First-principles data

tetragonal iridium palladium cobalt silicide IrPdCo2Si2 (space group P4mm, #99)
functional: DFT (PBEsol)
elastic tensor component C13: 199.8 GPa
elastic tensor component C33: 377.1 GPa
elastic tensor component C44: 75.21 GPa
maximum atom-resolved spin moment: 0.346 μB
Hill-averaged Poisson ratio: 0.351
polycrystalline longitudinal sound velocity: 5.713 km s⁻¹

nickel bismuth fluoride NiBi2F8, 2D slab
functional: hybrid DFT (HSE06)
valence band maximum below the vacuum level: 9.18 eV

monoclinic rubidium antimonide RbSb2 (space group C2/m, #12)
functional: hybrid DFT (HSE06)
computed electronic band gap: 0.90 eV

Ti2Al5 (space group I4/mmm), neutral Al-on-Ti antisite, 35-atom cell, Ti-rich
functional: PET-OMAD-S (machine-learned potential)
E_f: -0.16 eV

Ca2LaCu4Si4 (space group C2/m), Ag substituting for Cu (3-fold site), 1 in 12
functional: DFT (r2SCAN)
density of electronic states g(E) within roughly 0.4 eV on either side of the Fermi level: 0.414 states/eV per atom

BaSrPt (space group P3m1), (11-20) surface, 8.8 Å film
functional: DFT (PBEsol)
density of electronic states g(E) within roughly 0.2 eV on either side of the Fermi level: 0.341 states/eV per atom

monoclinic palladium zinc oxide Pd3Zn2O8 (space group C2/m, #12), (110) face, 10.0-Å-thick slab
functional: hybrid DFT (HSE06)
EA: 5.77 eV

trigonal TiPt4Se8Te2 (space group P3m1, #156), neutral Se on the Pt site (Se(Pt)) (site 3 of 4), supercell of 45 atoms
functional: rVV10
density of electronic states g(E) within roughly 0.4 eV on either side of the Fermi level: 0.423 states/eV per atom
spin polarization near E_F: 7.13 %
total magnetic moment per cell: 0.452 μB
maximum atom-resolved spin moment: 0.150 μB

YIrZn4 (space group F-43m)
functional: DFT (r2SCAN)
a-axis lattice constant: 7.156 Å

VMoMn4 (space group F-43m), Co substituting for Mn, 1 in 16
functional: SCAN+rVV10
remark: doubtful: it includes the strain energy of another functional's geometry
ΔE_sub: -0.08 eV

In5Al3As6Sb2 (space group P1), neutral Sb interstitial, 32-atom cell, from the pure elements
functional: hybrid DFT (HSE06)
remark: doubtful: it includes the strain energy of another functional's geometry
E_f: 3.66 eV

triclinic titanium tin selenide Ti2Sn3Se10 (space group P-1, #2), substitutional Al on the Sn site (Al(Sn)) (site 2 of 2), sublattice concentration 1/6
functional: r2SCAN+D3(BJ)
ΔE_sub: -0.87 eV

trigonal indium aluminum arsenide In5AlAs6 (space group P31m, #157), (10-10) face, 6.4-Å-thick slab
functional: r2SCAN+D3(BJ)
computed electronic band gap: 1.29 eV

trigonal Sc2MnCo3 intermetallic (space group P-3m1, #164)
functional: SevenNet-l3i5 (machine-learned potential)
mean atomic volume: 13.8 A^3/atom

LiLuNiGe (space group F-43m)
functional: DFT (r2SCAN)
mean atomic volume: 14.7 A^3/atom

triclinic niobium telluride Nb3Te5 (space group P1, #1), neutral Nb vacancy (V(Nb)) (site 2 of 6), supercell of 32 atoms
functional: DFT (r2SCAN)
average outward displacement of the defect's nearest neighbors: -0.079 Å
displacement d_max of the most displaced host atom: 0.202 Å

trigonal ordered Ga0.5Al0.5As (space group P-3m1, #164)
functional: optPBE-vdW
density of electronic states g(E) within roughly 0.4 eV on either side of the Fermi level: 0.376 states/eV per atom

trigonal mercury zinc sulfide HgZn2S3 (space group P3m1, #156), (11-20) face, 9.7-Å-thick slab
functional: TM
EA: 4.20 eV

Hf5Ru4Zn (space group P4/mmm)
functional: DFT (r2SCAN)
density of electronic states g(E) within roughly 0.4 eV on either side of the Fermi level: 0.283 states/eV per atom

tetragonal Co4Pd5Ni4 intermetallic (space group I4/m, #87)
functional: DFT (PBEsol)
magnetic moment: 0.90 μ_B/atom

hexagonal La4MnOSe6 (space group P63mc, #186), substitutional Hf on the La site (Hf(La)) (site 1 of 2), sublattice concentration 1/8
functional: DFT (PBEsol)
ΔE_sub: 2.70 eV

Hf4CoAg (space group P4/mmm), Cd substituting for Ag, 1 in 4
functional: DFT (r2SCAN)
density of electronic states g(E) within roughly 0.4 eV on either side of the Fermi level: 0.609 states/eV per atom
spin polarization near E_F: -4.74 %
total magnetic moment per cell: 3.838 μB
maximum atom-resolved spin moment: 1.404 μB

hexagonal Rh2Al5 intermetallic (space group P63/mmc, #194), substitutional Mg on the Al site (Mg(Al)) (next to 8 Al and 4 Rh), sublattice concentration 1/20
functional: hybrid DFT (HSE06)
ΔE_sub: 0.63 eV

orthorhombic Sr4PdAu3 intermetallic (space group Pmm2, #25)
functional: DFT (r2SCAN)
mean atomic volume: 29.0 A^3/atom

HfCoSi (space group P4/nmm), Cu substituting for Co, 1 in 8
functional: TM
remark: doubtful: it includes the strain energy of another functional's geometry
ΔE_sub: 0.96 eV

pyrite platinum pernitride, substitutional Pb on the Pt site (Pb(Pt)), sublattice concentration 1/16
functional: DFT (r2SCAN)
ΔE_sub: 2.94 eV

cubic scandium iridium boride Sc2Ir6B (space group Fm-3m, #225)
functional: r2SCAN+SOC
ΔE_f: -0.80 eV/atom

orthorhombic tantalum molybdenum tungsten boride Ta3MoW4B4 (space group Amm2, #38)
functional: PET-OMat-S (machine-learned potential)
v_t (polycrystal): 3.259 km s⁻¹
θ_D from elastic constants: 459.4 K

Cu2CdSnTe4 (space group I-42m), Mo substituting for Cd, 1 in 4
functional: DFT (r2SCAN)
remark: doubtful: the moment doesn't fit the electron count, so bands are partly filled on this k-mesh
total magnetic moment per cell: 1.618 μB
maximum atom-resolved spin moment: 1.117 μB

tetragonal Pt4Ni4Ga intermetallic (space group I4/mmm, #139)
functional: r2SCAN-L
density of electronic states g(E) within roughly 0.2 eV on either side of the Fermi level: 0.935 states/eV per atom
spin polarization near E_F: -32.87 %
maximum atom-resolved spin moment: 0.554 μB

1T-zirconium ditelluride, substitutional Sr on the Zr site (Sr(Zr)), sublattice concentration 1/9
functional: hybrid DFT (HSE06)
remark: doubtful: it includes the strain energy of another functional's geometry
ΔE_sub: 1.19 eV

tetragonal scandium platinum arsenide Sc2Pt8As (space group P4/mmm, #123), neutral Pt vacancy (V(Pt)) (site 2 of 3), supercell of 33 atoms
functional: DFT (r2SCAN)
average outward displacement of the defect's nearest neighbors: -0.024 Å
displacement d_max of the most displaced host atom: 0.079 Å